DFT results

NaBaIn2GaP4 (space group No. 111) was studied in PET-MAD-S 1.6 (machine-learned potential) (remark: doubtful: the cell and its end members may not have kept one structure), where its mixing energy relative to NaBaIn3P4 and NaBaGa3P4 in the P-43m structure equals -14.15 meV/atom.